crystal & space group & system & theory & remark & DOS within ~0.2 eV of E$_F$ [states/eV per atom] \\
\hline
V3Mo2Rh & P4/mmm & (101) surface, 8.6 Å film & BEEF-vdW & - & 1.055 \\
Au$_6$GeBi$_2$ (10$\bar{1}$0) & P$\bar{3}$m1 & 10.1 Å thick & DFT-HSE06 & - & 0.283 \\
AgCu7 & - & (100) film, about 7 Å thick, with Rh for the outermost Ag & DFT-r2SCAN & - & 0.343 \\
ScHf$_2$NiCu$_2$Al$_3$ (010) & Amm2 & 22.3 Å thick & r2SCAN+rVV10 & - & 0.593 \\
CaAuZn$_3$ (100) & I4mm & 8.1 Å thick & DFT-r2SCAN & - & 0.442 \\
MoPt & Pmma & (110) surface, 7.0 Å film & DFT-PBEsol & - & 1.088 \\
Zr2NiCu & P21/m & (010) surface, 4.1 Å film & r2SCAN+rVV10 & - & 0.695 \\
La$_3$RuIn (10$\bar{1}$0) & P6$_3$/mmc & 6.5 Å thick & DFT-PBEsol & - & 1.219 \\
Y$_3$Pt$_2$AgIn$_3$ (10$\bar{1}$0) & P$\bar{6}$2m & 13.3 Å thick & DFT (LDA) & - & 0.675 \\
TaMo3 & Fm-3m & (110) surface, 8.9 Å film & DFT-PBEsol & doubtful & 0.746 \\
Sc4O5 & I4/m & (001) surface, 8.6 Å film & DFT-r2SCAN & - & 0.335 \\
V$_8$Mo$_4$Cr (110) & C2/m & 7.6 Å thick & DFT-HSE06 & - & 0.733 \\